DFT results

We ran PBE+D3(BJ) on Mo4SSe7 [Pm] (under uniaxial strain of -2.4% in the [100] direction) (remark: doubtful) and found that its effective mass of electrons is 0.49 m_0.
When AlBN2 [Pmc21] (under uniaxial strain of +2% in the [100] direction) is calculated with DFT (LDA), the effective mass of electrons is 0.67 m_0.
When InAlO3 [R3c] (on the lattice of BiAlO3) is calculated with DFT-PBE, the effective mass of electrons is 0.24 m_0.
We ran DFT (LDA) on Zn5S3Se2 [R3m] and found that its effective mass of electrons is 0.14 m_0.
When MgZnSe2 [P3m1] is calculated with r2SCAN+D3(BJ), the effective mass of electrons is 0.16 m_0.
We ran DFT (r2SCAN) on vacancy-ordered double perovskite rubidium hexachlorostannate (under uniaxial strain of -3% in the [110] direction) and found that its effective mass of electrons is 0.51 m_0.
We ran r2SCAN+D3(BJ) on InGa7Se7S [P3m1] and found that its effective mass of electrons is 0.16 m_0.
We ran SCAN on chalcopyrite magnesium silicon nitride (under uniaxial strain of +1% in the [001] direction) (remark: doubtful: the differences between the cells may be largely numerical noise or rounding) and found that its effective mass of electrons is 0.42 m_0.
We ran RPBE+D3 on GeSi3O8 [C2/m] (6 GPa) and found that its effective mass of electrons is 0.47 m_0.
We ran DFT-PBEsol on YGa2AlN4 [Pm] and found that its effective mass of electrons is 0.19 m_0.
We ran DFT-PBEsol on scandium aluminate [I4/mcm] and found that its effective mass of electrons is 1.19 m_0.
We ran WC on Ba4CaO5 [I4/mmm] and found that its effective mass of electrons is 0.50 m_0.
We ran DFT (LDA) on PbAs2Se2Te2 [R-3m] (remark: doubtful: the gap is so narrow that the bands may be inverted) and found that its effective mass of electrons is 0.08 m_0.
When LiLaTa2O7 [I-4m2] is calculated with AM05, the effective mass of electrons is 0.50 m_0.
We ran DFT-PBEsol on Ag2GaAlO4 [C2/m] (with the lattice vectors of Na2GaAlO4) and found that its effective mass of electrons is 0.25 m_0.
We ran DFT-PBE on magnesium sulfide [Fm-3m] (with the lattice vectors of MgSe) and found that its effective mass of electrons is 0.34 m_0.
When Na2Bi2S3Te [Cm] is calculated with DFT-PBE, the effective mass of electrons is 0.22 m_0.
We ran DFT-PBE on Cd2SeS [Pmn21] (+1% biaxial strain in the (001) plane) and found that its effective mass of electrons is 0.08 m_0.
When Ti4Pt3NiGe4 [R3m] (-1.5% isotropic strain within the (0001) plane) is calculated with DFT-PBEsol (remark: doubtful), the effective mass of electrons is 2.12 m_0.
When InAl2N3 [Cmc21] (+2% isotropic strain within the (001) plane) is calculated with DFT-PBE, the effective mass of electrons is 0.24 m_0.
We ran DFT-PBEsol on K2PtF6 [P-3m1] (remark: doubtful) and found that its effective mass of electrons is 3.05 m_0.
When Ge3SiO8 [C2] (+2% biaxial (001) strain at constant perpendicular cell length) is calculated with GLLB-SC, the effective mass of electrons is 0.58 m_0.
When CsKTeCl6 [F-43m] (+4.5% isotropic strain within the (111) plane) is calculated with WC (remark: doubtful), the effective mass of electrons is 0.77 m_0.
When Sc3InN4 [C2/m] (-0.5% isotropic strain within the (001) plane) is calculated with DFT-PBE, the effective mass of electrons is 0.47 m_0.
When In5GaSe5S [P3m1] is calculated with PBEsol+D3 (remark: doubtful: the gap is so narrow that the bands may be inverted), the effective mass of electrons is 0.06 m_0.
When Li4TaBiNb2O12 [R3] (under uniaxial strain of -1.5% in the [0001] direction) is calculated with optB88-vdW, the effective mass of electrons is 2.38 m_0.
When GeSi5N8 [I-4] (under uniaxial strain of +1.5% in the [110] direction) is calculated with DFT (LDA) (remark: doubtful), the effective mass of electrons is 0.68 m_0.
When a sheet of AsSbSTe2 (+1.5% biaxial strain in its plane) is calculated with DFT-PBEsol, the effective mass of electrons is 0.09 m_0.
We ran r2SCAN+D3(BJ)-ATM on K2TaNbO6 [P4/mmm] (sheared by +3.6% between the [001] and [100] axes) (remark: doubtful) and found that its effective mass of electrons is 0.43 m_0.
When 4H-silicon carbide [P63mc] is calculated with DFT-PBEsol, the effective mass of electrons is 0.35 m_0. Experimentally, it has an electron mass of 0.36 m_e (4H, 300 K).
When KNaNiF4 [Fmm2] (-1% isotropic strain within the (001) plane) is calculated with DFT-PBE, the effective mass of electrons is 8.11 m_0.
When a 2D form of bismuth sulfide (uniaxial strain of +1.5% parallel to the shortest primitive vector) is calculated with DFT (LDA), the effective mass of electrons is 0.14 m_0.